Computed values

formula	space group	case	theory	result
CdIn2S4	Fd-3m	on the lattice of MgIn2S4	PBEsol	average nearest-neighbour interatomic distance 2.523 Å; average nearest-neighbor distance at the 4-coordinate Cd site 2.494 Å
HfZrSi$_{2}$O$_{8}$	I$\bar{4}$	-	PBEsol	average volume per atom 9.7 Å^3/atom
Nb$_{2}$TiRe	P2/m	-1.2% biaxial strain in the (001) plane	PET-OMAD-S (machine-learned potential)	average volume per atom 16.0 Å^3/atom
ScCoGe	Pnma	-	PBE	average volume per atom 15.5 Å^3/atom